Crystal, Symmetry, System, Functional, Remark, Donor level (0/+) above Ev [eV], Donor level (0/+) below Ec [eV]
monoclinic IGZO, P2/m, "Li(Zn)-Fᵢ, ordered cations, spin moment of 3 μB in the +1 charge state and 2 μB in the 0 charge state, with the 0 state in a metastable geometry", DD-r²SCAN, the same atoms are lower as another defect, 0.86, 3.22